Simulation summary

| crystal | space group | case | functional | remark | equilibrium Ea for Os-vacancy-assisted diffusion from the ground-state site, Os-rich [eV] | Os-rich equilibrium activation enthalpy of diffusion via V_Al, with its most stable site as the zero of energy [eV] | Al-rich equilibrium activation enthalpy of diffusion via V_Os, with its most stable site as the zero of energy [eV] | equilibrium Ea for Al-vacancy-assisted diffusion from the ground-state site, Al-rich [eV] |
|---|---|---|---|---|---|---|---|---|
| OsAl | Pm-3m | dissolved Ru, rich limits set by the pure elements or spontaneous vacancies, ignoring other compounds | RPBE on r²SCAN geometries | the same calculation in r2SCAN missed its lab check; this route is in doubt | 3.94 | 7.14 | 3.22 | 9.31 |